First-principles data

Q: What does r²SCAN+rVV10 give for monoclinic Ba3Zn2Bi4 (C2/m, monoclinic)?
A: The 450 nm reflectance is 49 %, the 550 nm reflectance is 48 %, the 633 nm reflectance is 41 % and the 650 nm reflectance is 40 %.

Task: estimate the r2SCAN result for Ni4InSb12 (Im-3).
Answer: 450 nm reflectance 61 %, 550 nm reflectance 62 %, 633 nm reflectance 57 % and 650 nm reflectance 57 %

Q: What does r2SCAN give for monoclinic GaAlBi (P2_1/m, monoclinic)?
A: The 450 nm reflectance is 70 %, the 550 nm reflectance is 72 %, the 633 nm reflectance is 76 % and the 650 nm reflectance is 76 %.

Task: estimate the r2SCAN result for tetragonal Nb5AlSn2 (I4/mcm, tetragonal).
Answer: 450 nm reflectance 50 %, 550 nm reflectance 53 %, 633 nm reflectance 54 % and 650 nm reflectance 55 %

Task: estimate the r2SCAN result for Zr6PtBi2 (P-62m).
Answer: 450 nm reflectance 48 %, 550 nm reflectance 53 %, 633 nm reflectance 55 % and 650 nm reflectance 55 %

Q: What does r2SCAN give for cubic Ca3InN (Pm-3m, cubic)?
A: The 450 nm reflectance is 16 %, the 550 nm reflectance is 26 %, the 633 nm reflectance is 32 % and the 650 nm reflectance is 31 %.

Q: What does r2SCAN give for orthorhombic Ba2AlGe2 (Ibam, orthorhombic)?
A: The 450 nm reflectance is 36 %, the 550 nm reflectance is 37 %, the 633 nm reflectance is 39 % and the 650 nm reflectance is 40 %.

Q: What does r2SCAN give for monoclinic Cu3Au2 (C2/m, monoclinic)?
A: The 450 nm reflectance is 53 %, the 550 nm reflectance is 63 %, the 633 nm reflectance is 69 % and the 650 nm reflectance is 70 %.